Within MACE-MPA-0 (machine-learned potential), RuNi (P3m1) is found to have an E_form of 0.1 eV per atom. HfW5N6 (C2/m) was studied in MS2, where its calculated bandgap energy equals 0.0 eV. Within LDA, In2GaYN4 (Pm) (-2% uniaxial strain along [001]) is found to have a m_e* of 0.12 m0. Within PBEsol, SrAg4AsBi (R3m) is found to have an E_form of -0.3 eV per atom. Within r2SCAN, TiMoCN (R3m) is found to have an E_form of -0.9 eV per atom. Within LDA, ScSbSeTe2 (R3m) is found to have a mean atomic volume of 27 Å3/atom. Within PBE, NiAg3 (Pm-3m) is found to have a Poisson's ratio (Voigt–Reuss–Hill average) of 0.375, a polycrystalline longitudinal elastic wave velocity v_l of 3.860 km s⁻¹, a polycrystalline transverse sound velocity of 1.729 km s⁻¹ and a Debye temperature from elastic constants of 230.3 K. MgFeSn2H6 (Amm2) was studied in PBEsol, where its total magnetic moment per atom equals 0.1 Bohr magnetons per atom. Within rSCAN, ζ′-Au5Sn (under biaxial strain of +1.6% in the (10-10) plane) is found to have an electronic density of states near the Fermi level (within about 0.2 eV) of 0.259 states/eV per atom. Co3NiSi8 (Cmmm) (+2% uniaxial strain along [100]) was studied in TPSS, where its calculated bandgap energy equals 0.0 eV. Within MACE-MPA-0 (machine-learned potential), Tl4VSnF12 (P-3m1) is found to have a mean atomic volume of 18 Å3/atom. WMo2N3 (P-3m1) (uniaxial strain ε = +1% along [0001]) was studied in PET-OMat-S (machine-learned potential), where its mean atomic volume equals 10 Å3/atom.